Simulation summary

At the r²SCAN-D4//ωB97X-D3(BJ) level, O-atom loss on electron ionization of gaseous SeO3 (products: SeO2⁺ + O + 2 e⁻) (remark: not checked against measurements) shows a thermochemical threshold energy at 0 K of 13.71 eV.
According to PBE0-D3(BJ)//ωB97X-D3(BJ), the polar dissociation of an isolated Co(SiH3)(CO)3 molecule to Co(CO)3⁺ and SiH3⁻ by electron impact (remark: not checked against measurements; the double hybrid and the other functionals disagree) has a thermochemical threshold energy at 0 K of 7.86 eV.
According to PBE0-D3(BJ)//ωB97X-D3(BJ), electron-impact ion-pair formation from gas-phase Ru(C2H4) giving C2H4⁺ + Ru⁻ (remark: not checked against measurements; an atom's spin-orbit lowering may be too small) has a thermochemical threshold energy at 0 K of 10.99 eV.
At the B2GP-PLYP-D3(BJ)//ωB97X-D3(BJ) level, the electron-induced dipolar dissociation of gaseous SnO2 into O⁻ and SnO⁺ (remark: not checked against measurements) shows a thermochemical threshold energy at 0 K of 10.74 eV.
At the ωB97M-V//ωB97X-D3(BJ) level, the gas-phase dissociative ionization e⁻ + Mo(CO)3(CNMe) → Mo(CO)2(CNMe) + CO⁺ + 2 e⁻ (CNMe: methyl isocyanide) (remark: not checked against measurements) shows a thermochemical threshold energy at 0 K of 15.94 eV.
At the PBE0-D3(BJ)//ωB97X-D3(BJ) level, the gas-phase ionizing electron–SiH(CF3) collision yielding H + Si(CF3)⁺ + 2e with the ion in a rearranged structure (remark: not checked against measurements) shows a thermochemical threshold energy at 0 K of 9.88 eV.
At the r²SCAN-D4//ωB97X-D3(BJ) level, the gas-phase dissociative electron attachment e⁻ + HfBr(NMe2) → HfBr + NMe2⁻ (remark: not checked against measurements; the spin-orbit correction may lower a closed shell slightly too much) shows a thermochemical threshold energy at 0 K of 3.69 eV.
At the CCSD(T)//ωB97X-D3(BJ) level, the gas-phase dissociative ionization e⁻ + Si(O)HBr → SiOBr + H⁺ + 2 e⁻ (remark: not checked against measurements) shows a thermochemical threshold energy at 0 K of 17.09 eV.